compound & symmetry & case & theory & remark & result \\
\hline
C15 Cr$_2$Ta & - & Ta-site Sn, 1 in 8 & r2SCAN & - & lattice constant a 6.886 Å; mean distance from the doped site to its 16 nearest neighbours 2.885 Å; change in volume per atom 0.168 % \\
ScAu$_8$Ag$_2$ intermetallic & - & (100)-oriented slab, about 14 Å thick (on the ordered crystal's own axes), with Zn for the outermost Ag & PBEsol & - & work function 4.45 eV \\
Al$_6$As$_5$Sb & Pm, No. 6 & neutral vacancy on the Al sublattice (site 2 of 6), 24-atom cell & MGGAC & doubtful: the moment doesn't fit the electron count, so bands are partly filled on this k-mesh & net spin moment of the cell 2.369 μB; largest spin moment on one atom 0.305 μB \\
Co$_2$Cu$_3$Al$_2$ intermetallic & R3m, No. 160 & (11$\bar{2}$0)-oriented surface, 6.5 Å film & r2SCAN+rVV10 & doubtful: it includes the strain energy of another functional's geometry & surface energy 1.73 J/m2 \\